## Ca2O7Ta2 [C2/m], F_{O}, Wyckoff position 8j (0.23, 0.16, 0.21), chemical potential limit giving the lowest defect formation energy
r2SCAN with HSE06 band edges results
midgap formation energy: -0.12 eV